Formula	Space group	Case	Theory	Remark	Formation energy [eV]
ScGaAl$_6$N$_8$	Pm, No. 6	neutral nitrogen vacancy (site 4 of 8), 32-atom cell, from the pure elements	HSE06 hybrid DFT	doubtful: it includes the strain energy of another functional's geometry	4.80